C<sub>20</sub>H<sub>14</sub>O<sub>2</sub>S<sub>2</sub> in C2/c / DFT-HSE06 / computed lowest direct bandgap 3.00 eV / computed band gap in the presence of spin-orbit coupling 2.97 eV
BaCa<sub>2</sub>As<sub>2</sub>O<sub>8</sub> in R-3 / GW (G0W0 from r2SCAN) / computed lowest direct bandgap 7.20 eV / Z factor at the valence band edge 0.78 / quasiparticle renormalization factor Z at the CBM 0.84 / computed band gap in the presence of spin-orbit coupling 7.05 eV / computed SOC-corrected minimum direct gap 7.19 eV
BiRbSiS<sub>4</sub> in P2<sub>1</sub>/c / DFT-HSE06 / computed lowest direct bandgap 2.86 eV / computed band gap in the presence of spin-orbit coupling 2.23 eV / computed SOC-corrected minimum direct gap 2.38 eV
C<sub>25</sub>H<sub>25</sub>BrO<sub>5</sub> in P1 / r2SCAN+rVV10 / computed lowest direct bandgap 3.38 eV
ZnWN2 in P63mc / DFT-HSE06 / computed lowest direct bandgap 1.92 eV / computed band gap in the presence of spin-orbit coupling 0.35 eV / computed SOC-corrected minimum direct gap 1.85 eV
MnAgS<sub>2</sub> in P-1 / DFT-HSE06 / computed lowest direct bandgap 1.49 eV
RbLiUBr6 in P-31c / DFT-HSE06 / computed lowest direct bandgap 3.15 eV
AlHgSe in P-6m2 / DFT-HSE06 / computed lowest direct bandgap 0.67 eV / computed band gap in the presence of spin-orbit coupling 0.19 eV / computed SOC-corrected minimum direct gap 0.75 eV
C<sub>5</sub>H<sub>5</sub>AgO<sub>4</sub> in P2<sub>1</sub> / DFT-HSE06 / computed lowest direct bandgap 4.99 eV / computed band gap in the presence of spin-orbit coupling 4.79 eV
TbGdO<sub>2</sub>Se in P3m1 / DFT-r2SCAN (remark: 4f levels left out) / computed lowest direct bandgap 2.67 eV
SrFe2O4 in P21/c / DFT-HSE06 / computed lowest direct bandgap 4.53 eV
Rb3VSe4 in I-43m / DFT-HSE06 / computed lowest direct bandgap 2.11 eV / computed band gap in the presence of spin-orbit coupling 2.04 eV